According to HSE06 on r²SCAN geometries, an O atom (bonded to 1 In and 2 Ga at 1.85 to 2.22 Å) in amorphous In-Ga oxide (In:Ga = 1:5) (defect-free, quenched sample 8) (remark: such values missed their lab check; a learned potential made the glass) has a quadrupole coupling C_Q of ¹⁷O of -5.51 MHz. According to HSE06 ΔSCF on r²SCAN geometries, Se on C's site in 4H-SiC (P63mc) (4H polytype, charge +2, on the C site with 4 Si at 1.89 Å, atom: Si with 3 C at 1.83 Å and 1 Se at 2.26 Å, 2.3 Å from the defect) (remark: such values missed their lab check; the frozen core may make Si's shifts 10 to 20% too large) has a core-level Si 2p binding-energy shift (relative to the same site in the perfect crystal) of 1.38 eV and a core-level Si 2p binding-energy shift (relative to the mean over Si's sites in the perfect crystal) of 1.36 eV. According to r²SCAN+rVV10, perovskite (SrTiO3)_8 containing 2 substitutional Pb at Sr positions (one quasi-random cell, stress-free, space group Pm) (remark: not checked against measurements) has a mean bond length of Pb of 2.746 Å, a shortest bond of Pb of 2.557 Å, an effective coordination number of Pb of 10.8, a largest displacement of Pb from its ideal site of 0.23 Å, a mean bond length of Sr of 2.743 Å and a shortest bond of Sr of 2.622 Å. According to transition-state theory on r²SCAN+rVV10, the reaction Hf-O + NH3 → Hf-NH2 + H-O of one molecule with one Hf-O bond in amorphous Hf2Si2O5N2 (at one 1.89 Å bond picked as typical, with the attacked Hf bonded to 3 O and 2 N, and the leaving O to 1 Si and 1 Hf at an angle of 157° to the bond) (remark: not checked against measurements; a learned potential made the glass; the attacked bond doesn't fully break; no tunnelling or back reaction) has a log10 of the prefactor in s⁻¹ (including the zero-point term, 25 °C) of 13.7, a log10 of the prefactor in s⁻¹ (including the zero-point term, 400 °C) of 13.2 and a log10 of the prefactor in s⁻¹ (including the zero-point term, 900 °C) of 13.0.